Computed values

Calculations on Ta8Nb in #139 with MACE-MPA-0 (machine-learned potential) yield an elastic stiffness constant C44 of 31.86 GPa, a ν_H of 0.423, an aggregate compressional wave velocity V_P of 3.918 km/s, a polycrystalline transverse sound velocity of 1.431 km/s and a Debye temperature Θ_D from the average sound velocity of 183.6 K.
Calculations on Sb incorporated on the Si sublattice (Sb_Si) (site 5 of 7) in ordered Ge0.0625Si0.9375 in #146 (1 out of 30) with PBEsol yield a N(E) within ~0.4 eV of E_F of 0.213 states/eV per atom.
With BLYP, we obtain for a sheet of In6Ga2TeSe7 (remark: doubtful) an ionization potential of 5.52 eV.
With HSE06, we obtain for neutral Cu on the Ga site (Cu_Ga) (4-fold site) in Ca3Cu8Ga3 in #2 (28 atoms per supercell) a N(E) within ~0.4 eV of E_F of 0.325 states/eV per atom.
Calculations on hafnium silicate in #141 with LDA yield a direction-averaged hole mass m_h (harmonic mean) of 2.275 m0.
With HISS, we obtain for Mg9Zr3Zn2Cu22 in P31m (far pair) (remark: doubtful: it includes the strain energy of another functional's geometry) a pair association energy (negative favors association) of -0.025 eV.
Calculations on O incorporated on the F sublattice (O_F) in barium hexafluororhodate(IV) in #166 (dopant: O, 5.56%) with r2SCAN (remark: doubtful: the cells may differ in a second way, such as a distortion that only some of them made, so their differences needn't come from the stated change) yield a N(E) within ~0.4 eV of E_F of 0.216 states/eV per atom and an electron spin polarization in an energy window around E_F of -78.35 %.
Calculations on a Fe8Al2Si(001) slab in #12 (5.3 Å thick film) with PBEsol yield a mean NN distance of 2.328 Å, a z_max − z_min of the slab's atomic positions of 4.598 Å and a minimum distance between any two atoms of 2.293 Å.